First-principles data

compound  symmetry  functional  remark  energy of mixing ΔE_mix (reference states: MgPb2SnTe4 and MgPb2SnS4, both in space group P2/m) [meV per atom]
MgPb2SnTe2S2  P2/m  optB86b-vdW  doubtful: it includes the strain energy of another functional's geometry  87.41